Computed values

Mg5RhAg in P4/mmm | DFT (r2SCAN) | density of states within about 0.2 eV of the Fermi level: 0.392 states/eV per atom | shear modulus (Hill average): 25.27 GPa | Young's modulus (Hill average): 66.47 GPa | elastic constant C11: 101.5 GPa | elastic constant C12: 29.57 GPa | elastic constant C13: 50.75 GPa
cubic GaMnMo4Se8 in No. 216 | BEEF-vdW | calculated band gap: 0.00 eV